DFT results

When ordered ZnSe0.25S0.75 (I-42m) is calculated with HSE06 hybrid DFT, the calculated smallest direct band-gap energy Eg,dir is 3.09 eV and the calculated band gap with SOC is 3.03 eV. We ran r2SCAN+rVV10 with HSE06 band edges on orthorhombic AlInN2(010) [wurtzite (10-10)]/tetragonal BiOF(001) and found that its valence band offset Ev(AlInN2) − Ev(BiOF) is 2.30 eV and its conduction band offset Ec(AlInN2) − Ec(BiOF) is 0.614 eV. When the (100) surface of Mg3Se2S (Cmc21) is calculated with r2SCAN meta-GGA, the E_vac − E_VBM is 6.7 eV. When a film of orthorhombic Cd2GeAs4(101) on α-Bi2Ti4O11(100), lattice match 2 is calculated with r2SCAN+rVV10, the ideal work of separation (W_sep) is 0.319 J/m², the shortest nearest-neighbour distance across the interface is 1.88 Å and the dipole-induced potential shift at the interface is 0.244 eV. When the GaN/In0.3125Al0.25Ga0.4375N heterojunction (substrate: In0.3125Al0.25Ga0.4375N(10−10)) is calculated with HSE06 + spin-orbit coupling (remark: this method failed a lab check: barrier for holes), the valence band offset Ev(GaN) − Ev(In0.3125Al0.25Ga0.4375N) is 0.162 eV. We ran r2SCAN+rVV10 with HSE06 band edges on hexagonal Al5C3N(0001)/hexagonal WSe2(0001) and found that its valence band offset Ev(Al5C3N) − Ev(WSe2) is 0.447 eV and its conduction band offset Ec(Al5C3N) − Ec(WSe2) is 1.33 eV. When a film of tetragonal MnIr(112) on α-Nd2S3(100) is calculated with r2SCAN+rVV10 (remark: this method failed a lab check: work of separation), the ideal work of separation (W_sep) is 1.93 J/m². When Fm-3m TaN(100) on P4/mbm V3B2(110) is calculated with r2SCAN+rVV10, the ideal work of separation (W_sep) is 4.18 J/m², the shortest nearest-neighbour distance across the interface is 2.17 Å and the CPD is -1.90 eV. We ran HSE06 with r2SCAN's spin-orbit shift on Mg(OH)2 on SbI3 and found that its calculated band gap Eg of SbI3 is 2.42 eV and its calculated band gap Eg of Mg(OH)2 is 4.69 eV. When Y-doped Cu at 550 K is calculated with r2SCAN meta-GGA, the free energy of grain boundary segregation is -1.44 eV, the segregation energy at the most favourable site is -1.65 eV and the ΔV per solute atom is 16.6 Å^3. We ran r2SCAN+rVV10 on a film of monoclinic Ga2O3(100) on orthorhombic Sr3Sn2O7(100) and found that its ideal work of separation (W_sep) is 0.882 J/m², its shortest nearest-neighbour distance across the interface is 1.95 Å and its dipole-induced potential shift at the interface is 2.11 eV. We ran r2SCAN+rVV10 on a film of cubic DyH2(110) on Ruddlesden-Popper Ba2ZrS4(001) (remark: this method failed a lab check: work of separation) and found that its ideal work of separation (W_sep) is 1.06 J/m². When hexagonal TaB2(0001) on fluorite CaF2(111), lattice match 3 is calculated with r2SCAN+rVV10 with HSE06 band edges (remark: this method failed a lab check: a barrier's change between two metals on one substrate), the Schottky barrier to the conduction band is 2.79 eV and the Schottky barrier to the valence band is 6.70 eV. When the GaN–a-Ca2Sc2O5 interface is calculated with r2SCAN meta-GGA (remark: a learned potential made the glass), the mass density of the insulator is 3.12 g/cm3 and the optical permittivity of the dielectric is 3.50. We ran r2SCAN+rVV10 with HSE06 band edges on cubic MgRh2O4(111)/rhombohedral Al4C3(0001) and found that its valence band offset Ev(MgRh2O4) − Ev(Al4C3) is -1.20 eV and its conduction band offset Ec(MgRh2O4) − Ec(Al4C3) is -0.221 eV. When C2/m NbSb2(10-1) on Pnma NdGaO3(110) is calculated with r2SCAN+rVV10 (remark: this method failed a lab check: work of separation), the ideal work of separation (W_sep) is 0.728 J/m².